Computed values

We ran vdW-DF-C09 on Li2ZnSnS4 in No. 121 and found that its elastic Debye temperature is 293.8 K. We ran DFT-r2SCAN on GaAlNAs in No. 9 (remark: doubtful) and found that its hole mass (harmonic mean over directions) is 1.174 m_e. We ran r²SCAN+D3(BJ) on In3GaSe3S in No. 8 (+1.5% axial strain along [001] at fixed cross-section) and found that its energy relative to the unstrained cell is 1.505 meV/atom and its uniaxial stress, positive in tension is 1.157 GPa. We ran PET-OMAD-S (machine-learned potential) on LiCu2VSe4 in P-42m and found that its lowest optical phonon at the zone centre (negative if imaginary) is 71.26 cm⁻¹.